Computed values

We ran DFT-HSE06 on B on Si's site next to S on Si's site in diamond cubic Si (space group Fd-3m) (charge 0, spin 1/2, about C3v symmetry, nucleus: Si with 4 Si at 2.35 to 2.36 Å, 3.41 Å from the atom with the most spin, mean of 3 alike) (remark: probably depends on the cell's size; the isotropic part lacks core polarization) and found that its A_iso(²⁹Si) is -35.8 MHz and its anisotropic ²⁹Si hyperfine constant b (A∥ = a + 2b) is -1.78 MHz. We ran DFT-HSE06 on the C self-interstitial next to an interstitial O atom in 4H-SiC (space group P6_3mc, no. 186) (4H polytype, charge -1, spin 1/2, about Cs symmetry, nucleus: Si with 4 C at 1.82 to 1.93 Å and 1 O at 1.93 Å, 1.82 Å from the atom with the most spin) (remark: the isotropic part lacks core polarization) and found that its A_iso(²⁹Si) is 32.5 MHz and its anisotropic ²⁹Si hyperfine constant b (A∥ = a + 2b) is 0.63 MHz. We ran r2SCAN on HSE06 geometries on C on Si's site next to Ge on Si's site in alpha-quartz SiO2 (space group P3221) (charge +1, spin 1/2, about C1 symmetry, nucleus: Si with 4 O at 1.61 to 1.62 Å, 4.17 Å from the atom with the most spin) (remark: the isotropic part lacks core polarization) and found that its A_iso(²⁹Si) is 1.37 MHz and its anisotropic ²⁹Si hyperfine constant b (A∥ = a + 2b) is -0.17 MHz. We ran r2SCAN on HSE06 geometries on Mg substituting for Si in beta-Si3N4 (charge 0, spin 1, about Cs symmetry, nucleus: Si with 4 N at 1.72 to 1.73 Å, 4.12 Å from the atom with the most spin, mean of 3 alike) (remark: the isotropic part lacks core polarization) and found that its A_iso(²⁹Si) is 11.9 MHz and its anisotropic ²⁹Si hyperfine constant b (A∥ = a + 2b) is 0.14 MHz.